According to DD-RSH-CAM, an O vacancy in rhombohedral Dy1 O2 Rb1 in R-3m (remark: further charges may be stable; 4f levels left out) has a (+1/+2) level relative to the valence band maximum of 3.81 eV, a (+1/+2) level's depth below the conduction band minimum of 2.89 eV, a (0/+1) level relative to the valence band maximum of 5.28 eV and a (0/+1) level's depth below the conduction band minimum of 1.41 eV.

At the r2SCAN+U level, the orthorhombic Ag1 Co1 O4 Pt1 (101) surface in Imma (a half layer of Co termination above Ag, from the bulk band edges) shows an ionization potential (IP) of 4.63 eV.